DFT results

Crystal, Symmetry, System, Method, Result, measured
CsAuTe, Pnma, -, r²SCAN, calculated density 6.07 g/cm³; energy relative to competing phases 16 meV per atom; cohesive energy 2.94 eV/atom, -
Li4MoO5, P-1, -, r²SCAN, calculated density 3.85 g/cm³; cohesive energy 4.90 eV/atom, -
GaPO4, Cmcm, -, PBE, calculated density 4.22 g/cm³; energy relative to competing phases 78 meV per atom; cohesive energy 5.13 eV/atom, "GaPO4 (trigonal, P3121): density 3.567 g/cm³"
Zr3ON3Br, Cmcm, -, r²SCAN+rVV10, calculated density 5.60 g/cm³; energy relative to competing phases 35 meV per atom; cohesive energy 6.81 eV/atom, -
LaNi2B2, I4/mmm, -, PBE, calculated density 6.81 g/cm³; cohesive energy 5.61 eV/atom; density of states at the Fermi energy 0.73 per eV per atom, -
CoFe2S6, P21, -, r²SCAN+rVV10, calculated density 4.91 g/cm³; energy relative to competing phases 20 meV per atom; cohesive energy 4.23 eV/atom; density of states at the Fermi energy 0.12 per eV per atom, -
RbNa2BO3, Pmmn, -, r²SCAN, calculated density 3.32 g/cm³; energy relative to competing phases -31 meV per atom; cohesive energy 4.66 eV/atom, -
Ba3SnN, Pm-3m, -, r²SCAN+rVV10, calculated density 5.44 g/cm³; cohesive energy 3.71 eV/atom; density of states at the Fermi energy 1.19 per eV per atom, -
Y2RuIrGa2, P21/m, -, PBE, calculated density 8.78 g/cm³; cohesive energy 5.32 eV/atom; density of states at the Fermi energy 0.73 per eV per atom, -
Ba4MnO5, Pmmn, -, r²SCAN+U, calculated density 5.90 g/cm³, -
LiAl2, Fd-3m, -, r²SCAN, calculated density 1.84 g/cm³; cohesive energy 2.96 eV/atom; density of states at the Fermi energy 0.37 per eV per atom, -
Ca3LaN3, Pm-3m, -, r²SCAN, calculated density 3.85 g/cm³; energy relative to competing phases 154 meV per atom; cohesive energy 4.47 eV/atom; density of states at the Fermi energy 0.28 per eV per atom, -
Ge5P4, C2/m, -, r²SCAN, calculated density 3.71 g/cm³; energy relative to competing phases 33 meV per atom; cohesive energy 3.65 eV/atom, -
ScIn, P4/mmm, -, r²SCAN, calculated density 5.96 g/cm³; energy relative to competing phases -65 meV per atom; cohesive energy 3.77 eV/atom; density of states at the Fermi energy 0.54 per eV per atom, -
Cu2NiO4, Imma, -, r²SCAN, calculated density 6.10 g/cm³; cohesive energy 4.23 eV/atom; density of states at the Fermi energy 0.201 per eV per atom, -
BaCoS2, I-42d, -, r²SCAN, calculated density 4.55 g/cm³; cohesive energy 4.55 eV/atom, -
Tl3AsO4, P63, -, r²SCAN, calculated density 7.25 g/cm³; cohesive energy 3.75 eV/atom, -
NaCu2VSe4, P2, nonmagnetic calculation, r²SCAN+rVV10, calculated density 4.48 g/cm³; cohesive energy 3.83 eV/atom, -
Ag2PbSnS4, I222, -, r²SCAN+rVV10, calculated density 5.98 g/cm³; cohesive energy 3.54 eV/atom, -
TaNbSi, Pnma, -, PBE, calculated density 10.08 g/cm³; energy relative to competing phases 14 meV per atom; cohesive energy 7.14 eV/atom; density of states at the Fermi energy 0.36 per eV per atom, -
K2NiAs2, Cmcm, -, r²SCAN, calculated density 3.40 g/cm³; energy relative to competing phases 16 meV per atom; cohesive energy 2.94 eV/atom, -
CsAlTiO4, F-43m, -, r²SCAN, calculated density 3.27 g/cm³; energy relative to competing phases 6 meV per atom; cohesive energy 5.97 eV/atom, -
YNiGe, Pnma, -, PBE, calculated density 6.81 g/cm³; energy relative to competing phases -39 meV per atom; cohesive energy 5.04 eV/atom; density of states at the Fermi energy 0.59 per eV per atom, -
Gd6S11, C2, -, PBE, calculated density 5.80 g/cm³; energy relative to competing phases 73 meV per atom; cohesive energy 5.07 eV/atom, -